crystal	system	theory	remark	E(+1/-1) − E$_{V}$ in terms of the 4H-SiC valence band edge [eV]
interstitial H near the interface of SiO2 on 4H-SiC(1-100)	5.6 Å into the amorphous SiO2 from interface 2, bonded to 1 O at charge +1, bonded to 1 Si at charge -1	TASK	one site in one model; the same calculation in HSE06 missed its lab check	1.71